Formula & Space group & Case & Functional & Remark & Result \\
\hline
ZrP₂ (zirconium diphosphide) & Pnma & (010) slab, thickness t = 5.2 Å & DFT-LDA & - & mean density of states in a window of roughly ±0.2 eV centred on EF 0.253 states/eV per atom \\
Si3Ge3N8 & Pm & - & DFT-LDA & - & calculated bandgap energy 3.48 eV \\
ZrGe₂Si₃N₈ & Pm & - & r2SCAN meta-GGA & - & relative permittivity εr (electronic contribution, averaged over directions) 4.836; n_avg (long-wavelength limit, mean over directions) 2.199 \\
ZrMoN2 & P-6m2 & neutral Zr-on-Mo antisite, 36-atom cell, from the pure elements & LAK & doubtful: it includes the strain energy of another functional's geometry & E_form -2.44 eV \\
Al₃CuAg(112̄0) slab & P3m1 & thickness t = 4.2 Å & r2SCAN meta-GGA & - & average nearest-neighbour interatomic distance 2.547 Å; slab thickness between the outermost nuclei 2.502 Å; separation of the closest pair of atoms 2.506 Å \\
CdPbSSe(101̄0) slab & P6₃mc & thickness t = 7.1 Å & r2SCAN meta-GGA & - & γ_surf 0.17 J/m2 \\
CuCrSe2 & R3m & (11-20) surface, 3.7 Å film & DFT (PBEsol) & - & workfunction 4.83 eV \\
Mo₃WS₄Se₄ & Pm & neutral selenium vacancy (site 4 of 4), calculated in a cell of 24 atoms & PBE+D3(BJ) & - & calculated widest band gap in the vicinity of the Fermi level 0.322 eV; calculated occupied-unoccupied gap 0.322 eV \\
Fe6Co4NiPt & C2/m & - & DFT (PBEsol) & - & magnetic moment per atom 1.93 μB per atom \\
AlScGaIn₃N₆ & Cm & - & HSE06 hybrid DFT & doubtful: it includes the strain energy of another functional's geometry & formation energy referenced to the Cm phases of In₃GaAl₂N₆ and In₃GaSc₂N₆ 16.69 meV atom⁻¹ \\
Cu & Fm-3m & (001) surface, 14.3 Å film & WC & - & mean density of states in a window of roughly ±0.2 eV centred on EF 0.320 states/eV per atom \\
TaN (tantalum mononitride) & - & (112̄0)-oriented slab, around 7 angstroms thick, outermost tantalum swapped out for vanadium & r2SCAN meta-GGA & - & workfunction 4.01 eV \\